Calculated properties

Compound	Method	Result
molybdenum Σ11(332) boundary hosting sulfur in interstitial void no. 1	PET-MAD (a learned potential)	ΔE_seg per defect -2.04 eV; boundary energy γ 0.386 J/m²; excess volume 0.657 Å
substitutional As on Si site 2 of plane 4, with 4 Si nearest neighbors, in sample 11 of an amorphous Ti0.50Si0.50 contact to Si	PET-MAD (a learned potential, unrelaxed)	bulk-to-site segregation energy 0.0506 eV